Simulation summary

Compound & Space group & Case & Functional & Work function [eV] \\
\hline
Zr₃Fe₄Si₄ & #71 & (114) facet & DFT-r2SCAN & 4.0 \\
Ti₂Ta₄Nb₅ & #2 & (010) facet & DFT-r2SCAN & 4.1 \\